crystal	symmetry	case	functional	remark	result	lab value
Pb3Si3N8	P-6	-	PBE0	-	computed Eg^dir 1.952 eV	-
SnO2 (stannic oxide)	Fd-3m, No. 227	-	GGA-PBE	-	computed band gap 1.81 eV	SnO2 (rutile, P42/mnm): band gap = 3.7 eV
CdSnMgO3	P4mm	at 6 GPa	GW (G0W0@PBE)	-	computed band gap 1.89 eV	-
tungsten rhenium sulfide (WReS4)	P-6m2, No. 187	-	r²SCAN+D3(BJ)	-	volume per atom 18.0 Å³/atom	-
fluorite-type Sn2Pt	-	-	GGA-PBEsol	-	DOS near EF (about ±0.2 eV) 0.337 states/eV per atom; Fermi-surface average of vF 9.037 10⁵ m/s; G_Hill 27.14 GPa; Young's modulus E in the Hill approximation 75.11 GPa; second-order elastic constant C11 151.9 GPa; second-order elastic constant C12 85.68 GPa	-
VCo2NiSi2	Pmc21	+1.6% biaxial strain in the (001) plane	GGA-PBE	-	net magnetization 0.33 μB/atom	-
ordered Ga0.5Al0.5P	Pmc21, No. 26	-	r²SCAN	-	mass per unit volume 3.232 g cm⁻³; mean nearest-neighbour (NN) spacing 2.362 Å; a 3.855 Å; unit cell dimension b 6.665 Å; unit cell dimension c 6.344 Å; mean bond length between the P site and its 4 nearest neighbours 2.365 Å	-
TiSiP2I2	Pm, No. 6	-	LDA	doubtful: it includes the strain energy of another functional's geometry	formation energy from the elements -0.45 eV per atom	-
HgMg2S3	P63mc	-	MACE-MPA-0 (machine-learned potential)	-	volume per atom 24.5 Å³/atom	-
YInAl2N4	Cm	on the lattice of YInGa2N4	GGA-PBE	-	conduction-band effective mass 0.16 m₀	-
AlGa2PAs2	I-4m2, No. 119	-	GFN1-xTB (tight binding)	-	lowest zone-center optical phonon frequency (negative if imaginary) 60.21 cm^-1	-
IrAgCuIn intermetallic	Pmmm, No. 47	-	r²SCAN	-	volume per atom 15.7 Å³/atom	-